{"compound": "tetragonal TlCsClBr(110) slab", "space_group": "P4mm, tetragonal", "system": "film 10.3 angstroms in thickness", "method": "PET-OMAD-S (machine-learned potential)", "surface energy σ [J m⁻²]": 0.08}
{"compound": "rock-salt hafnium carbide(001) slab", "space_group": "Fm-3m, cubic", "system": "film 11.6 angstroms in thickness", "method": "r2SCAN+SOC", "E_vac − E_F [eV]": 4.10, "experimental value": "HfC (Fm-3m): work function = 3.47 eV (298 K)"}